Q: What does DFT-r2SCAN give for B19 MoPt (face: (1 0 0), rich: Pt)?
A: The surface energy of the lowest termination of (100) at the Pt-rich limit is 2.20 J/m² and the work function of the lowest termination of (100) at the Pt-rich limit is 5.14 eV.